{"formula": "amorphous InGaZnO4 quenched at 3 K/ps", "case": "Zn atom (bonded to 4 O; to 5 O without the defect; 3.96 Å from the defect) at an O vacancy holding one H (charge +1; as H on metal; the missing O was bonded to 1 In and 2 Ga; nearest metals Ga at 1.5 Å, Ga at 2.0 Å, In at 2.5 Å, In at 3.2 Å and Ga at 3.6 Å)", "xc": "HSE06 on r2SCAN geometries", "remark": "such values missed their lab check; a learned potential made the glass; includes a lasting rearrangement of the glass", "quadrupole coupling C_Q of ⁶⁷Zn [MHz]": -27.2}